## Ru(0001) on YOF(0001)
r2SCAN+rVV10 with HSE06 band edges results
Schottky barrier to the conduction band: 2.95 eV

## Sn in place of Si at the interface of PtSi(110) on Si(111), 1.3×10¹⁴ per cm²
r2SCAN meta-GGA results
remark: an idealized interface; this method failed its lab check
interfacial segregation energy (Si bulk reference): -0.91 eV
impurity segregation energy (interface minus bulk PtSi): -1.16 eV
ΔE for impurity transfer (bulk Si → bulk PtSi): 0.25 eV
n-SBH shift relative to the undoped interface: -0.03 eV

## Au(111) on polar orthorhombic hafnia-structured HfO2(110)
r2SCAN+rVV10 with HSE06 band edges results
Schottky barrier to the conduction band: 3.58 eV
experiment: Au on HfO2: Schottky barrier for electrons = 3.7 eV (ALD film on (100) Si, internal photoemission)

## TaB2 on InP(110)
r2SCAN meta-GGA results
specific interface energy γ_i: 1.22 J/m^2

## TiGe2(111)/ThP(100) stack
r2SCAN+rVV10 results
separation work: 1.57 J/m^2
minimum interfacial distance: 2.43 angstrom
CPD: 1.58 eV

## a-InTaO4 on top of MoS2 monolayer
r2SCAN with hybrid band edges results
remark: a learned potential made the glass; this method failed its lab check
conduction band discontinuity (insulator relative to the semiconductor): 0.655 eV
valence band discontinuity (hole barrier): 1.969 eV

## Os3Au on amorphous SiO2
r2SCAN with HSE06 band edges results
remark: a learned potential made the glass; doubtful
Schottky barrier to the valence band: 4.701 eV

## WP2(111)/Ba3As14(010) stack
r2SCAN+rVV10 results
remark: this method failed a lab check: work of separation
separation work: 1.00 J/m^2

## Ca/GaN(10-10) stack
r2SCAN meta-GGA results
specific interface energy γ_i: -0.25 J/m^2

## V2Ga5/Ga2AsSb(001) stack
r2SCAN meta-GGA results
specific interface energy γ_i: 0.92 J/m^2

## amorphous Ge0.9Ga0.1O1.95 on monolayer WSe2
r2SCAN with hybrid band edges results
remark: a learned potential made the glass; this method failed its lab check
conduction band discontinuity (insulator relative to the semiconductor): -0.31 eV
valence band discontinuity (hole barrier): 5.174 eV

## Ac(111)/Nb3Se4(10-10) stack
r2SCAN+rVV10 results
separation work: 1.82 J/m^2
minimum interfacial distance: 2.97 angstrom
CPD: -1.84 eV

## In0.5Al0.3125Ga0.1875As/Zn0.8125Cd0.1875S0.4375Te0.5625 heterojunction, coherently strained to (110)-oriented InP
HSE06+SOC results
remark: this method failed a lab check: barrier for electrons
conduction-band edge of the second layer above that of the first layer: 0.395 eV

## a-P0.9Ta0.1O2.5 on top of GaN
dielectric-dependent PBE0 results
remark: a learned potential made the glass
calculated dielectric film band gap (E_g): 8.407 eV

## SrSi6N8(100)/TiO2(100) [P4_2/mnm] heterointerface
r2SCAN+rVV10 with HSE06 band edges results
valence-band edge of the film above that of the substrate: 1.24 eV
conduction-band edge of the film above that of the substrate: 2.30 eV

## TiOs on 6H-SiC(000-1)
r2SCAN with HSE06 band edges results
remark: this method failed its lab check
Schottky barrier to the conduction band: 1.37 eV
Schottky barrier to the valence band: 1.54 eV

## hexagonal CdS(10-10)/Ge(111) stack
r2SCAN+rVV10 results
separation work: 1.25 J/m^2
minimum interfacial distance: 2.38 angstrom
interfacial dipole energy: -0.15 eV

## amorphous Be1O0.61N0.26 on InSb
r2SCAN meta-GGA results
remark: a learned potential made the glass; this method failed its lab check
gate insulator density ρ_ins: 2.335 g/cm³
optical permittivity of the dielectric: 3.076

## Pm-3m ScRh3(111) on P42/m La2Pd2O5(110)
r2SCAN+rVV10 results
remark: this method failed a lab check: work of separation
separation work: 2.06 J/m^2

## Ce(001) on rutile-structured TiO2(100)
r2SCAN+rVV10 results
interfacial distance: 1.33 angstrom

## 2L-Ca3Cu2O4Br2
r2SCAN+rVV10 results
remark: this method failed a lab check: normal stiffness
interlayer normal stiffness: 35.5 GPa/nm

## ScPd3(100)/TiSi2(010) [Cmcm] stack
r2SCAN+rVV10 results
separation work: 4.07 J/m^2
minimum interfacial distance: 2.34 angstrom
CPD: -0.48 eV

## FePd(001)/HfTe2(0001) stack
r2SCAN+rVV10 results
separation work: 1.19 J/m^2
minimum interfacial distance: 2.70 angstrom
CPD: -0.18 eV

## ZrN(100)/NbTe2(20-1) stack
r2SCAN+rVV10 results
separation work: 1.47 J/m^2
minimum interfacial distance: 2.96 angstrom
CPD: -2.97 eV